Computed values

With HSE06, we obtain for interstitial H near the interface of SiO2 on relaxed Si0.25Ge0.75(001) (depth 8.6 Å in Si₀.₂₅Ge₀.₇₅ from interface 1, 1 Ge + 1 Si neighbours for q = +1, 1 Si for q = -1) (remark: one site in one model) a total spin magnetic moment (q = -1) of 0.00 μ_B, a d(H–Si), shortest bond of the H atom, q = -1 of 1.585 Å and an IAO-based partial atomic charge on H at total charge -1 of -0.20 e.
With HSE06, we obtain for an In vacancy near the interface of Al2O3 on In-terminated InP(001) (9.4 Å into the InP from interface 2, the lower cation-terminated (001) face of InP against Al2O3, at a site bonded to 4 P) (remark: one site in one model; the defect moves or rebonds away from this site) a total spin magnetic moment (q = 0) of 1 μ_B, a shortest distance between P atoms on opposite sides of the vacancy, charge state 0 of 2.26 Å and a Hirshfeld spin moment of the In atom carrying the most spin, charge state 0 of 0.26 μ_B.
With HSE06, we obtain for an adatom of Ni on free-standing monolayer antimonene (buckled honeycomb) (remark: such sites, shapes and spins missed their lab check) a M_tot (spin only, q = +1) of 1 μ_B, a d(Ni–Sb) to the nearest neighbour at q = +1 of 2.56 Å, an atomic charge of Ni by Bader partitioning, total charge +1 of -0.11 e, a M_tot (spin only, q = 0) of 0.0 μ_B, a d(Ni–Sb) to the nearest neighbour at q = 0 of 2.58 Å and an atomic charge of Ni by Bader partitioning, total charge 0 of -0.26 e.
Calculations on a regular Si–Si bond near the relaxed Si₀.₅Ge₀.₅(001)/SiO₂ interface (0.5 Å into the Si0.5Ge0.5 from interface 1, at a site bonded to 1 Ge + 1 O + 2 Si) with HSE06 (remark: one site in one model) yield a total spin magnetic moment (q = 0) of 0.00 μ_B and a shortest distance across the site, Si-Si (charge state 0) of 2.32 Å.
Calculations on one Si atom on free-standing graphene with a single C vacancy whose 3 rim atoms are replaced by N (transition-state structure for through-plane transport) with HSE06-D3(BJ) on r2SCAN+rVV10 geometries yield a net spin magnetic moment μs of 1 μ_B.
With HSE06, we obtain for In_Hf near the a-HfO₂/a-InGaZnO₄ interface (site in the amorphous HfO₂ film, 1.5 Å off interface 1, CN = 6 (O)) (remark: one site in one model) a total spin magnetic moment (q = 0) of 1 μ_B, a d(In–O), shortest bond of the In atom, q = 0 of 2.039 Å, an IAO-based partial atomic charge on In at total charge 0 of 1.19 e and a Hirshfeld spin moment of the O atom carrying the most spin, charge state 0 of 0.80 μ_B.
Calculations on a near-interface V_As in a pseudomorphic Al₀.₂₅Ga₀.₇₅As/GaAs(001) heterostructure (GaAs side of interface 1, depth 9.2 Å, 4 Ga first neighbours) with HSE06 (remark: one site in one model) yield a total spin magnetic moment (q = -1) of 0.00 μ_B and a shortest distance between Ga atoms on opposite sides of the vacancy, charge state -1 of 2.79 Å.
With HSE06, we obtain for In_Hf near the a-HfO₂/a-In₃GaZn₂O₈ interface (site in the amorphous HfO₂ film, 0.7 Å off interface 2, CN = 8 (O)) (remark: one site in one model) a total spin magnetic moment (q = -1) of 0.00 μ_B, a d(In–O), shortest bond of the In atom, q = -1 of 2.114 Å and an IAO-based partial atomic charge on In at total charge -1 of 1.15 e.